We ran ωB97M-V/SMD//B3LYP-D4 on H3O⁺-mediated Si–O bond hydrolysis in SiF3–OSiF3 (SiO2 cluster model) in aqueous solution (3 extra explicit H2O, [etchant] = 1 M, associative alternative to the lowest pathway found) (remark: this method missed its lab check; the vibrations don't confirm a saddle; probably too high, as the hydronium must stay beside the bond) and found that its Gibbs energy barrier at 25 °C (largest rise from the reactants or any minimum reached first) is 67.1 kJ/mol.
We ran LC-ωPBE-D3(BJ)/SMD//B3LYP-D4 on In-O bond breaking by HCl(aq) in In2O3 modeled as an InF2(H2O)-OIn(OH)2(H2O) cluster (3 additional explicit water molecules, 1 M pre-associated etchant, alternative to the lowest pathway found, incoming group binds to the metal first) (remark: this method missed its lab check; the metal has fewer neighbors than in many solids, so may react far more easily than its film; the metal may hold too few waters; ωB97M-V's barriers on metals are below measured ones; forms with a further bridge, which can be much lower, were left out) and found that its Gibbs energy barrier at 25 °C (largest rise from the reactants or any minimum reached first) is 57.9 kJ/mol.